First-principles data

- unfunctionalized (0001) face of hexagonal La2O3, Cl atom (bonded to 3 La of the surface) of reacted SiCl4 (split into Cl3Si (on La and O) and Cl (on La)), surface coverage 0.83 nm⁻²: r²SCAN+rVV10 (remark: other products may be lower) shortest Cl(adsorbate)–La(surface) bond length 2.95 Å, longest Cl–La(surf) bond length 3.46 Å, vertical distance above the highest heavy atom of the adsorbate-free surface 1.6 Å